| Crystal | Symmetry | Method | D(E) averaged from about 0.2 eV below to about 0.2 eV above EF [states/eV per atom] |
|---|---|---|---|
| HfTi4Mn | C2/m | LDA | 0.886 |